DFT results

ordered W0.5Mo0.5O3 (P21), +1% [100] uniaxial strain / PBEsol / E_strained − E_unstrained 0.397 meV per atom / applied uniaxial stress (σ > 0 for tension) 1.061 GPa
WMo3S8 (Imm2), +1% biaxial strain in the (010) plane / PET-OMat-S+D3(BJ) (machine-learned potential) / E_strained − E_unstrained 2.994 meV per atom / average of the two in-plane principal stresses (tension taken as positive) 2.641 GPa
Ti2MoAlC2 (P63mc), (11-20) biaxial strain, ε∥ = -3%, ε⊥ = 0 / PET-OMat-S (machine-learned potential) / E_strained − E_unstrained 33.65 meV per atom / average of the two in-plane principal stresses (tension taken as positive) -15.47 GPa
strontiofluorite (SrF2), +0.5% biaxial strain parallel to (110) / WC / E_strained − E_unstrained 0.327 meV per atom / average of the two in-plane principal stresses (tension taken as positive) 0.651 GPa
Fe7Co3Pd3Ni (P4mm), +3.6% biaxial strain in the (001) plane, other dimensions held / PBE (remark: doubtful) / E_strained − E_unstrained 32.31 meV per atom
CdZn2O3 (Cm), +0.75% shear strain between [100] and [010] / PET-OMAD-S (machine-learned potential) / E_strained − E_unstrained 0.058 meV per atom / stress in shear 0.189 GPa
InGaO3 (R3c), +0.8% uniaxial strain along [11-20] / SevenNet-l3i5 (machine-learned potential) / E_strained − E_unstrained 0.460 meV per atom / applied uniaxial stress (σ > 0 for tension) 1.613 GPa
NaNbSe2 (P63/mmc), (0001) biaxial strain, ε∥ = +2.4%, ε⊥ = 0 / MACE-MPA-0 (machine-learned potential) / E_strained − E_unstrained 14.44 meV per atom / average of the two in-plane principal stresses (tension taken as positive) 4.379 GPa
zinc-blende GaBi (F-43m), -0.8% uniaxial strain along [001] / r2SCAN / E_strained − E_unstrained 0.261 meV per atom / applied uniaxial stress (σ > 0 for tension) -0.334 GPa
AlPO4 (I-4), +2.4% uniaxial strain along [110] / MACE-MPA-0 (machine-learned potential) / E_strained − E_unstrained 1.294 meV per atom / applied uniaxial stress (σ > 0 for tension) 1.074 GPa
Ba3WO6 (R-3), -0.8% biaxial strain parallel to (0001) / r2SCAN / E_strained − E_unstrained 0.918 meV per atom / average of the two in-plane principal stresses (tension taken as positive) -0.827 GPa
TiSnS3Se (P3m1), -4.5% biaxial strain parallel to (0001) / PBE+D3(BJ) / E_strained − E_unstrained 48.40 meV per atom / average of the two in-plane principal stresses (tension taken as positive) -8.543 GPa
TiVGe4 (F222), -1.6% biaxial strain in the (001) plane / PET-OMAD-S (machine-learned potential) / E_strained − E_unstrained 5.880 meV per atom / average of the two in-plane principal stresses (tension taken as positive) -4.114 GPa
ordered W0.25Mo0.75S1.25Se0.75 (Pm), +6.75% [010]/[001] shear strain / PET-OMat-S+D3(BJ) (machine-learned potential) / E_strained − E_unstrained 3.458 meV per atom / stress in shear 0.719 GPa
CsBrF (I4/mmm), -1.5% biaxial strain in the (001) plane / PBEsol / E_strained − E_unstrained 1.929 meV per atom / average of the two in-plane principal stresses (tension taken as positive) -0.571 GPa
ZrS2, 2D sheet, +4% uniaxial strain along the shortest lattice vector / GFN1-xTB (tight binding) / E_strained − E_unstrained 9.161 meV per atom / σ2D (uniaxial, tensile positive) 1.752 N/m
HfZrN (Cmmm), (100) biaxial strain, ε∥ = -2.4%, ε⊥ = 0 / PBE (remark: doubtful: it includes the strain energy of another functional's geometry) / E_strained − E_unstrained 55.74 meV per atom
Pb6S5Se (P-3m1), +1.2% biaxial strain parallel to (0001) / PET-OMat-S (machine-learned potential) / E_strained − E_unstrained 1.579 meV per atom / average of the two in-plane principal stresses (tension taken as positive) 0.769 GPa
Ta2Nb2AsP3 (Pmm2), -2.4% uniaxial strain along [100] / r2SCAN / E_strained − E_unstrained 8.067 meV per atom / applied uniaxial stress (σ > 0 for tension) -6.594 GPa
ordered Mg0.5Zn0.5O (C2/m), +1.5% biaxial strain parallel to (001) / rigid-ion Morse (force field) / E_strained − E_unstrained 4.356 meV per atom / average of the two in-plane principal stresses (tension taken as positive) 4.838 GPa
Mo2ReS5Se, sheet, -2% uniaxial strain along a shortest lattice vector / PET-MAD-S 1.6 (machine-learned potential) / E_strained − E_unstrained 3.701 meV per atom / σ2D (uniaxial, tensile positive) -2.089 N/m
PtSe2, 2D sheet, uniaxially strained in-plane by +1%, normal to a shortest lattice vector / PET-OMAD-S (machine-learned potential) / E_strained − E_unstrained 0.610 meV per atom / σ2D (uniaxial, tensile positive) 0.486 N/m
YGa2AlN4 (Pm), -1.6% biaxial strain parallel to (001) / PET-OMat-S (machine-learned potential) / E_strained − E_unstrained 5.299 meV per atom / average of the two in-plane principal stresses (tension taken as positive) -4.042 GPa
Sc2O3 (R-3c), -1% [1-100] uniaxial strain / PBEsol / E_strained − E_unstrained 0.825 meV per atom / applied uniaxial stress (σ > 0 for tension) -2.288 GPa